DFT results

monoclinic LiC2N2Br in C2/m
functional: PBEsol
hole mass (harmonic mean over directions): 1.454 m_e
shear modulus (Hill average): 12.23 GPa
Young's modulus (Hill average): 30.70 GPa
Poisson's ratio (Hill average): 0.255
longitudinal speed of sound in a polycrystal: 3.952 km/s